{"compound": "non-crystalline In-Zn oxide of metal composition In:Zn = 1:1", "system": "O atom (bonded to 3 In and 1 Zn; 3.32 Å from the defect) at an O vacancy (charge +2; the missing O was bonded to 3 In and 2 Zn; nearest metals In at 2.0 Å, In at 2.4 Å, Zn at 2.5 Å, Zn at 2.7 Å and In at 2.7 Å)", "method": "r²SCAN", "remark": "such values missed their lab check; a learned potential made the glass; the sign means little, as η is near 1", "¹⁷O QCC (C_Q) [MHz]": -3.60, "EFG tensor asymmetry": 0.95}
{"compound": "InGaZnO4 with an amorphous structure", "system": "O atom (bonded to 1 In, 1 Ga and 1 Zn; 3.86 Å from the defect) at interstitial H (charge -1; as H on metal; nearest metals In at 1.9 Å, In at 2.2 Å, Ga at 2.6 Å, Ga at 2.6 Å and Zn at 2.8 Å)", "method": "HSE06 on r2SCAN geometries", "remark": "such values missed their lab check; a learned potential made the glass; usually not the lowest form at this charge", "¹⁷O QCC (C_Q) [MHz]": 4.29}
{"compound": "non-crystalline In-Zn oxide of metal composition In:Zn = 1:3", "system": "Zn atom (bonded to 4 O; 3.85 Å from the defect) at interstitial H (charge -1; as a hydroxyl; nearest metals Zn at 2.3 Å, Zn at 2.3 Å, Zn at 2.4 Å, Zn at 2.5 Å and Zn at 2.7 Å)", "method": "r²SCAN", "remark": "such values missed their lab check; a learned potential made the glass; it may ionize in a larger cell; metals trap two of the electrons, and in HSE06 such forms are almost never as stable as charge +1; includes a lasting rearrangement of the glass", "⁶⁷Zn NMR quadrupolar coupling parameter C_Q [MHz]": 18.2, "EFG tensor asymmetry": 0.51}
{"compound": "β-Si3N4(0001) slab terminated by 6.0 NH2 and 6.0 NH per square nanometer of surface", "system": "Cl atom (in ClH3NSi; bonded to Si) of the adsorbed product of the step N-SiHCl2* + NH3 → N-SiHCl(NH2)* + HCl (earlier: SiHCl3 binds at N-H and loses Cl as HCl), surface coverage 0.67 nm⁻²", "method": "PBEsol ΔSCF on r2SCAN+rVV10 geometries", "remark": "not checked against measurements; the product may have lower forms", "Cl 2p3/2 core-electron binding energy shift (ΔCEBE) relative to Cl bound to Si in an isolated SiHCl3 molecule [eV]": -2.60}
{"compound": "tetragonal P42/nmc HfO2 containing 6.25 Al atoms per 100 cation sites and 1.56 compensating vacancies per 100 O sites (dopants successively filling adjacent cation sheets normal to the polar phase's [010] direction)", "system": "Hf30Al2O63 supercell, zero stress", "method": "r2SCAN+rVV10", "remark": "the cell is held, and may deform if free", "effective phonon frequency of the polar modes [cm⁻¹]": 208}
{"compound": "interstitial H at the coincidence interface of Al-terminated θ-CuAl2(001) with two sheets of graphene", "system": "one solute atom per 1.08 nm², matched at 3:20 surface cells, rotated by 15°, graphene strained by 3.5% and -0.4%", "method": "r2SCAN+rVV10", "remark": "not checked against measurements; an idealized interface, with no sites tried inside the graphene", "segregation energy at the most stable site, relative to an interstitial site in bulk CuAl2 (negative = favourable) [eV]": -0.54}
{"compound": "amorphous MoO3 surface bearing 4.1 OH groups per square nanometer, a model of the native oxide on Mo metal", "system": "reaction O-[C3H9Si]* + HfCl4 → O-HfCl3* + [C3H9Si]Cl at a full inhibitor layer of (dimethylamino)trimethylsilane (bound by SiMe3(NMe2) + H* → SiC3H9* + C2H7N; 2.7 per nm²), less one molecule per cell,, 1.46 nm² surface unit cell, gas-phase pressure of 10 Pa", "method": "transition-state theory on rev-vdW-DF2//r2SCAN+rVV10", "remark": "not checked against measurements; one patch of a glass that a learned potential made; with estimated vibrations", "log10 k_fwd (k_fwd in s⁻¹, adsorbed reactant) at 250 °C": -3.3}
{"compound": "gas-phase reaction Nb(NtBu)(OH)3 → Nb(NtBu)(OH)2 + OH", "method": "r2SCAN-D4//PBE0-D3(BJ)", "remark": "not checked against measurements", "DH_298 (bond dissociation enthalpy) [kJ mol⁻¹]": 489.7}